First-principles data

| Crystal | Case | Method | Remark | per-cell infrared absorption intensity for light polarized normal to the surface [km/mol] |
|---|---|---|---|---|
| α-cristobalite SiO2(101) with a single-silanol density of 4.9 nm⁻² | band of the bend of OH bonded to Si (one mode per cell) at the reacting site before the step Mg-O-H* + Hf(NMe2)4 → Mg-O-Hf(NMe2)3* + HNMe2 (earlier: MgCp2 binds at O-H and loses Cp as CpH, then H2O replaces the grafted group's Cp with OH, releasing CpH), simulation cell of 1.6 nm² | r2SCAN+rVV10 | not checked against measurements; other bonds also changed, which the equation doesn't show | 28 |